crystal	system	method	remark	result
the reaction CO2* → CO* + O* on Rh(100)	-	r²SCAN+rVV10//rev-vdW-DF2	not checked against measurements	reaction energy E_rxn, non-interacting separate adsorbates -0.67 eV
Ir(CH2CHCH2)2 + O → Ir(CH2CHCH2)(CH2CHCH) + OH reaction with all species adsorbed on Ir(100)	-	rev-vdW-DF2	this method puts whole depositions too far uphill	reaction energy E_rxn, non-interacting separate adsorbates -0.45 eV
SiO2(101) surface (α-cristobalite) bearing 4.9 OH/nm² as single silanols	reaction O-Sb(NMe2)2* + H2O → O-Sb(NMe2)(OH)* + HNMe2 (co-reactant's ligand exchange; following O-H* + Sb(NMe2)3 → O-Sb(NMe2)2* + HNMe2; the grafted Sb is bonded to one O of the surface), 1.63 nm² cell	RPBE//r²SCAN+rVV10	not checked against measurements; other bonds change too	energy of the separated products relative to the separated reactants -0.67 eV; reaction energy to the adsorbed product state, referenced to the separated reactants, before desorption -0.04 eV; energy cost of desorbing the gaseous product from the surface -0.63 eV
adsorbed CHCOH → adsorbed CCOH + adsorbed H on η2-CuAl(001) with Al/Cu termination, lattice axes labelled so that b < c < a	-	r²SCAN+rVV10//rev-vdW-DF2	not checked against measurements	reaction energy E_rxn, non-interacting separate adsorbates 0.39 eV
reaction HCOOH* → HCO* + OH* on Ru(10-15) precovered with 2.4 Me-amd per nm²	1.69 nm² cell, Me-amd: N,N'-dimethylacetamidinate	optB88-vdW//rev-vdW-DF2	not checked against measurements; an adsorbed state may be short-lived	reaction energy E_rxn, non-interacting separate adsorbates -0.90 eV
the reaction Ni(CH2CHCH2)(Cp)* + H* → Ni(CH2CHCH2)* + CpH* on Al-terminated NiAl(100)	-	rev-vdW-DF2	this method puts whole depositions too far uphill	reaction energy E_rxn, non-interacting separate adsorbates -1.14 eV